{"formula": "HfTaCN", "sg": "R3m", "xc": "rSCAN", "density of states within about 0.4 eV of the Fermi energy [states/eV per atom]": 0.276}
{"formula": "CsAu3S2", "sg": "#164", "xc": "DFT-LDA", "me* [m₀]": 0.38}
{"formula": "Ge2SiC(11-20)", "sg": "#160", "case": "film thickness 7.1 Å", "xc": "DFT-LDA", "calculated energy gap [eV]": 0.00}
{"formula": "wurtzite zinc monoselenide(10-10)", "sg": "#186", "case": "film thickness 13.8 Å", "experimental value": "ZnSe (F-43m): electron affinity = 4.06 eV", "xc": "PBEsol+D3(BJ)", "electron affinity χ [eV]": 4.11}
{"formula": "post-perovskite calcium iridate", "case": "neutral oxygen vacancy (5-fold site), supercell of 30 atoms", "xc": "GGA-PBEsol", "remark": "doubtful", "net spin magnetisation per cell [μ_B]": 0.003, "largest single-site spin moment (m_max) [μ_B]": 0.001, "spin polarisation in the vicinity of the Fermi level [%]": -0.93}
{"formula": "GaPb2Sn2", "sg": "P2/c", "case": "(100) surface, 12.2 Å film", "xc": "DFT-LDA", "remark": "doubtful: it includes the strain energy of another functional's geometry", "surface energy σ [J m⁻²]": 0.54}
{"formula": "Ta2NbIr", "sg": "Fm-3m", "case": "neutral Ir vacancy, 32-atom cell", "xc": "rev-vdW-DF2", "density of states within about 0.4 eV of the Fermi energy [states/eV per atom]": 0.550}
{"formula": "Bi3SbSeTe5", "sg": "#6", "xc": "PBE+D3(BJ)", "lattice constant a [Å]": 7.473, "lattice parameter b [Å]": 4.311, "c [Å]": 10.31, "ρ [g/cm^3]": 7.550, "average nearest-neighbor distance ⟨dNN⟩ [Å]": 3.012, "β (conventional cell) [°]": 104.0}